We ran rev-vdW-DF2 on the band of the symmetric Si-O stretch of O bonded to two Si (mixed with the symmetric Si-C stretch of CH3 bonded to Si; motion of the slab's own bonds; one mode per cell) at the reacting site after the step O-H* + SiMe3(NMe2) → O-SiMe3* + HNMe2 on Si(100)-2×1 saturated with one OH and one H per dimer (OH groups aligned on one side of the row) (cell area 1.2 nm²) (remark: not checked against measurements; the product may have lower forms) and found that its surface-normal component of the infrared intensity per cell is 0.2 km/mol.